{"compound": "intermetallic Pt3Hg", "space_group": "Pm-3m", "system": "biaxially strained by +0.8% in the (111) plane", "method": "PET-OMAD-S (machine-learned potential)", "volume [A^3/atom]": 16.1}
{"compound": "strontium titanium hafnium oxide (Sr2TiHfO6)", "space_group": "P4/mmm", "method": "PBEsol", "volume [A^3/atom]": 12.8}
{"compound": "Ca2Pd2Ge", "space_group": "Fdd2", "system": "-0.5% biaxial strain in the (100) plane", "method": "PBEsol", "volume [A^3/atom]": 20.9}
{"compound": "indium gallium aluminum phosphide (InGaAl2P4)", "space_group": "Pm", "method": "PET-OMat-S (machine-learned potential)", "volume [A^3/atom]": 22.2}